Computed values

[r²SCAN] Y2Mn17C3 in R3: yttrium 4d occupation number per atom = 2.3, band center ε_4d − E_F of occupied Y states = -2.62 eV, manganese 3d occupation number per atom = 5.7, band center ε_3d − E_F of occupied Mn states = -3.02 eV, carbon 2p occupation number per atom = 3.5, band center ε_2p − E_F of occupied C states = -4.11 eV
[r²SCAN+rVV10] At₅Ce₄Ru in #12: cerium 5d occupation number per atom = 2.0, occupied Ce 5d band centre relative to the VBM = -2.56 eV, cerium 4f occupation number per atom = 1.2, occupied Ce 4f band centre relative to the VBM = -0.49 eV, ruthenium 4d occupation number per atom = 7.3, occupied Ru 4d band centre relative to the VBM = -2.25 eV
[r²SCAN+rVV10] K3Ac2BiSe6 in C2/m: potassium 3p occupation number per atom = 6.0, occupied K 3p band centre relative to the VBM = -12.76 eV, bismuth 6s occupation number per atom = 2.0, occupied Bi 6s band centre relative to the VBM = -9.44 eV, bismuth 6p occupation number per atom = 2.2, actinium 6d occupation number per atom = 1.8
[r²SCAN] Ag2Au8Ge in P4/mmm: silver 4d occupation number per atom = 9.9, band center ε_4d − E_F of occupied Ag states = -4.62 eV, gold 5d occupation number per atom = 9.7, band center ε_5d − E_F of occupied Au states = -4.42 eV, germanium 4s occupation number per atom = 1.6, band center ε_4s − E_F of occupied Ge states = -9.03 eV
[r²SCAN] La₂MoO₆ in #15: oxygen 2p occupation number per atom = 4.7, occupied O 2p band centre relative to the VBM = -2.30 eV
[r²SCAN] Bi₃Mo₂O₁₂Y in #15: molybdenum 4d occupation number per atom = 3.4, occupied Mo 4d band centre relative to the VBM = -4.25 eV, oxygen 2p occupation number per atom = 4.9, occupied O 2p band centre relative to the VBM = -2.44 eV
[r²SCAN+rVV10] In₃Se₄ in #166: indium 5s occupation number per atom = 1.1, band center ε_5s − E_F of occupied In states = -5.97 eV, indium 5p occupation number per atom = 1.5, selenium 4p occupation number per atom = 4.5, band center ε_4p − E_F of occupied Se states = -3.48 eV
[r²SCAN+rVV10] CsLiLa2S4 in Cmcm: cesium 5p occupation number per atom = 6.0, occupied Cs 5p band centre relative to the VBM = -7.05 eV, lanthanum 5d occupation number per atom = 1.7, lanthanum 4f occupation number per atom = 0.2, occupied La 4f band centre relative to the VBM = -0.80 eV, sulfur 3p occupation number per atom = 4.9
[r²SCAN+rVV10] Cs₃CuK₂Sb₂ in #166: antimony 5s occupation number per atom = 1.7, occupied Sb 5s band centre relative to the VBM = -7.80 eV, antimony 5p occupation number per atom = 4.7, occupied Sb 5p band centre relative to the VBM = -0.84 eV
[r²SCAN] LiBiW2O8 in P2/c: bismuth 6s occupation number per atom = 1.8, occupied Bi 6s band centre relative to the VBM = -8.41 eV, bismuth 6p occupation number per atom = 1.1, occupied Bi 6p band centre relative to the VBM = -4.94 eV, tungsten 5d occupation number per atom = 3.1, occupied W 5d band centre relative to the VBM = -5.04 eV
[r²SCAN] AuPtRhTi in #119: titanium 3d occupation number per atom = 2.7, band center ε_3d − E_F of occupied Ti states = -2.34 eV, rhodium 4d occupation number per atom = 8.4, band center ε_4d − E_F of occupied Rh states = -2.23 eV, platinum 5d occupation number per atom = 9.0, band center ε_5d − E_F of occupied Pt states = -3.44 eV
[r²SCAN] PtRhTaV in #47: tantalum 5d occupation number per atom = 3.9, band center ε_5d − E_F of occupied Ta states = -3.06 eV, vanadium 3d occupation number per atom = 3.8, band center ε_3d − E_F of occupied V states = -1.90 eV, rhodium 4d occupation number per atom = 8.2, band center ε_4d − E_F of occupied Rh states = -3.23 eV
[r²SCAN] Ru₂SbTe₃ in #6: ruthenium 4d occupation number per atom = 7.5, band center ε_4d − E_F of occupied Ru states = -2.12 eV, antimony 5s occupation number per atom = 1.7, band center ε_5s − E_F of occupied Sb states = -9.26 eV, antimony 5p occupation number per atom = 3.2, band center ε_5p − E_F of occupied Sb states = -3.06 eV
[r²SCAN+rVV10] CoPaSe₃Tl in #63: thallium 6s occupation number per atom = 1.9, band center ε_6s − E_F of occupied Tl states = -5.53 eV, thallium 6p occupation number per atom = 0.9, cobalt 3d occupation number per atom = 7.7, band center ε_3d − E_F of occupied Co states = -2.47 eV, protactinium 6d occupation number per atom = 2.9
[r²SCAN] Cu₂RhS₂Se in #12: sulfur 3p occupation number per atom = 4.6, band center ε_3p − E_F of occupied S states = -3.87 eV
[r²SCAN] Au₃C₃Ti₂V₄ in #15: carbon 2p occupation number per atom = 3.3, band center ε_2p − E_F of occupied C states = -4.29 eV
[r²SCAN] Ga₃PtY₂ in #69: gallium 4p occupation number per atom = 2.3, band center ε_4p − E_F of occupied Ga states = -2.83 eV
[r²SCAN] CuNbPtZn in #216: niobium 4d occupation number per atom = 4.6, band center ε_4d − E_F of occupied Nb states = -2.70 eV, platinum 5d occupation number per atom = 8.9, band center ε_5d − E_F of occupied Pt states = -4.11 eV, copper 3d occupation number per atom = 9.7, band center ε_3d − E_F of occupied Cu states = -2.99 eV
[r²SCAN] Al₂CoTa₆ in #189: tantalum 5d occupation number per atom = 4.0, band center ε_5d − E_F of occupied Ta states = -2.19 eV, cobalt 3d occupation number per atom = 7.8, band center ε_3d − E_F of occupied Co states = -2.60 eV, aluminum 3p occupation number per atom = 2.4, band center ε_3p − E_F of occupied Al states = -2.92 eV
[r²SCAN] Ge₂O₇ThYb in #5: oxygen 2p occupation number per atom = 4.7, band center ε_2p − E_F of occupied O states = -6.55 eV
[r²SCAN] SbTcZr in #139: zirconium 4d occupation number per atom = 3.1, band center ε_4d − E_F of occupied Zr states = -2.79 eV, technetium 4d occupation number per atom = 6.3, band center ε_4d − E_F of occupied Tc states = -2.60 eV, antimony 5s occupation number per atom = 1.5, band center ε_5s − E_F of occupied Sb states = -10.69 eV
[r²SCAN] Al₅Cu₆Y in #70: yttrium 4d occupation number per atom = 2.4, band center ε_4d − E_F of occupied Y states = -2.51 eV, copper 3d occupation number per atom = 9.7, band center ε_3d − E_F of occupied Cu states = -3.81 eV, aluminum 3p occupation number per atom = 2.6, band center ε_3p − E_F of occupied Al states = -3.81 eV
[r²SCAN] InNY₃ in #221: nitrogen 2p occupation number per atom = 4.1, band center ε_2p − E_F of occupied N states = -4.01 eV
[r²SCAN] Pd₄PtSr in #65: palladium 4d occupation number per atom = 9.4, band center ε_4d − E_F of occupied Pd states = -2.54 eV, platinum 5d occupation number per atom = 9.1, band center ε_5d − E_F of occupied Pt states = -2.86 eV